{"compound": "tetragonal TeClF3", "space_group": "P41, No. 76", "method": "r2SCAN+rVV10", "formation energy per atom [eV atom⁻¹]": -1.86}
{"compound": "orthorhombic NiSrC", "space_group": "Cmce, No. 64", "method": "r²SCAN", "formation energy per atom [eV atom⁻¹]": -0.10}
{"compound": "Pt2Se", "space_group": "P42/nnm", "system": "no spin", "method": "r2SCAN+rVV10", "formation energy per atom [eV atom⁻¹]": 0.05}
{"compound": "Y2MnTe4", "space_group": "Fd-3m", "method": "r2SCAN+rVV10", "formation energy per atom [eV atom⁻¹]": -1.34}
{"compound": "B2 CuSc", "space_group": "Pm-3m, No. 221", "method": "r²SCAN", "formation energy per atom [eV atom⁻¹]": -0.27}
{"compound": "monoclinic PtNiDyO4", "space_group": "P2, No. 3", "method": "r2SCAN+U", "formation energy per atom [eV atom⁻¹]": -1.77}
{"compound": "trigonal MoBiSbSe5", "space_group": "P3, No. 143", "method": "r2SCAN+rVV10", "formation energy per atom [eV atom⁻¹]": -0.46}
{"compound": "monoclinic Al2DyPBr6", "space_group": "P2/c, No. 13", "method": "r2SCAN+rVV10", "formation energy per atom [eV atom⁻¹]": -1.40}
{"compound": "monoclinic ScSrO", "space_group": "P2/m, No. 10", "system": "no spin", "method": "r²SCAN", "formation energy per atom [eV atom⁻¹]": -2.09}
{"compound": "tetragonal Si3As2S3", "space_group": "P42/mnm, No. 136", "method": "r2SCAN+rVV10", "formation energy per atom [eV atom⁻¹]": -0.40}
{"compound": "rhombohedral ordered NiSe0.5S0.5", "space_group": "R3m, No. 160", "method": "r2SCAN+rVV10", "formation energy per atom [eV atom⁻¹]": -0.41}
{"compound": "monoclinic LaSr2Si", "space_group": "P21/c, No. 14", "method": "r²SCAN", "formation energy per atom [eV atom⁻¹]": -0.39}
{"compound": "orthorhombic InMgSiN3", "space_group": "Pna21, No. 33", "method": "r²SCAN", "formation energy per atom [eV atom⁻¹]": -0.92}
{"compound": "monoclinic OsTm4NdTe4", "space_group": "Cm, No. 8", "method": "r2SCAN+rVV10", "formation energy per atom [eV atom⁻¹]": -1.25}
{"compound": "cubic Ta10NiCu8F60", "space_group": "Im-3m, No. 229", "method": "r2SCAN+U", "formation energy per atom [eV atom⁻¹]": -2.96}
{"compound": "tetragonal GaCuTi6", "space_group": "I4/mmm, No. 139", "method": "r²SCAN", "formation energy per atom [eV atom⁻¹]": -0.20}
{"compound": "orthorhombic BeNiSi", "space_group": "Pnma, No. 62", "method": "r²SCAN", "formation energy per atom [eV atom⁻¹]": -0.29}
{"compound": "SrCu2Sn2Bi4", "space_group": "P21/m", "method": "r²SCAN", "formation energy per atom [eV atom⁻¹]": -0.16}
{"compound": "BaTiSe3", "space_group": "Cmc21", "method": "r²SCAN", "formation energy per atom [eV atom⁻¹]": -1.76}
{"compound": "tetragonal IrNi2Fe2", "space_group": "P-4m2, No. 115", "method": "r²SCAN", "formation energy per atom [eV atom⁻¹]": -0.10}
{"compound": "triclinic Mo2ZnO7", "space_group": "P1, No. 1", "method": "r²SCAN", "formation energy per atom [eV atom⁻¹]": -1.96}
{"compound": "GaAl3O6", "space_group": "R-3", "method": "r²SCAN", "formation energy per atom [eV atom⁻¹]": -2.99}
{"compound": "orthorhombic Ru2CaO5", "space_group": "Cmc21, No. 36", "method": "r²SCAN", "formation energy per atom [eV atom⁻¹]": -1.57}
{"compound": "trigonal TiAl2S4", "space_group": "P31m, No. 157", "method": "r2SCAN+rVV10", "formation energy per atom [eV atom⁻¹]": -1.30}
{"compound": "hexagonal GaFe4Sb3", "space_group": "P63/mmc, No. 194", "method": "r²SCAN", "formation energy per atom [eV atom⁻¹]": 0.12}
{"compound": "triclinic Ga2Cu2O5", "space_group": "P-1, No. 2", "method": "r²SCAN", "formation energy per atom [eV atom⁻¹]": -1.41}
{"compound": "orthorhombic NiW2C2", "space_group": "Pnma, No. 62", "method": "r²SCAN", "formation energy per atom [eV atom⁻¹]": 0.19}
{"compound": "rhombohedral MoGa3O6", "space_group": "R-3, No. 148", "method": "r2SCAN+U", "formation energy per atom [eV atom⁻¹]": -2.09}
{"compound": "monoclinic WAlBa3N5", "space_group": "P21/c, No. 14", "method": "r²SCAN", "formation energy per atom [eV atom⁻¹]": -1.21}
{"compound": "orthorhombic Ni3VP3", "space_group": "Pbam, No. 55", "method": "PBEsol", "formation energy per atom [eV atom⁻¹]": -0.69}
{"compound": "Cu2CdO2", "space_group": "P-4c2", "method": "r2SCAN+rVV10", "formation energy per atom [eV atom⁻¹]": -0.69}
{"compound": "Fe2ZrO4", "space_group": "I-4", "method": "r²SCAN", "formation energy per atom [eV atom⁻¹]": -2.26}